According to DFT-r2SCAN, titanium incorporated on the indium sublattice (TiIn) in Au-In compound AuIn2 in Fm-3m (1/16 substitution) has a unit cell dimension a of 6.531 Å, a ⟨d⟩ from the doped site to its 4 NNs of 2.721 Å and a relative variation of the volume per atom of -1.554 %.

At the DFT-r2SCAN level, boron incorporated on the carbon sublattice (BC) in Hf2ZnC (hafnium zinc carbide) in P63/mmc (1/8 substitution) shows a unit cell dimension a of 3.267 Å, a cell parameter along the c axis of 14.23 Å, a ⟨d⟩ from the doped site to its 6 NNs of 2.303 Å and a relative variation of the volume per atom of 0.784 %.